First-principles data

## dimanganese nitride (Mn2N) [No. 194], (0001) biaxial strain, ε = +3.6%
LDA results
density of states within about 0.2 eV of the Fermi level: 0.768 states/eV per atom

## IrPd [No. 187]
HSE06 results
density of states within about 0.2 eV of the Fermi level: 1.173 states/eV per atom

## BaAuIn5 [P4/mmm]
PBEsol results
density of states within about 0.2 eV of the Fermi level: 0.447 states/eV per atom
shear modulus (Hill average): 22.15 GPa
Young's modulus (Hill average): 57.71 GPa
elastic constant C11: 86.89 GPa
elastic constant C12: 27.79 GPa
elastic constant C13: 32.01 GPa

## Ti2GeC [R3m]
vdW-DF2 results
density of states within about 0.2 eV of the Fermi level: 0.520 states/eV per atom
mean Fermi velocity: 3.912 10⁵ m/s

## Nb2Fe [No. 164], at a pressure of 2.5 GPa
HSE06 results
density of states within about 0.2 eV of the Fermi level: 0.335 states/eV per atom

## Ga2PSb [No. 156], uniaxial ε_[1-100] = +1%, ε_⊥ = 0
PBEsol results
density of states within about 0.2 eV of the Fermi level: 0.054 states/eV per atom
energy relative to the unstrained cell: 0.846 meV/atom
uniaxial stress, positive in tension: 1.107 GPa

## YSc2Ni3 [No. 123]
r2SCAN results
density of states within about 0.2 eV of the Fermi level: 0.651 states/eV per atom
Drude plasma energy (mean over directions): 5.753 eV
Drude plasma energy (in the basal plane): 5.901 eV
Drude plasma energy (along c): 5.445 eV
resistivity times mean free path, ρλ (mean over directions): 8.420 10⁻¹⁶ Ω m²
resistivity times mean free path, ρλ (in the basal plane): 8.212 10⁻¹⁶ Ω m²

## ScAuAg [No. 107], [110] axis strained uniaxially by +2%
r2SCAN+SOC results
density of states within about 0.2 eV of the Fermi level: 0.357 states/eV per atom
mean Fermi velocity: 5.585 10⁵ m/s
energy relative to the unstrained cell: 4.022 meV/atom
uniaxial stress, positive in tension: 3.485 GPa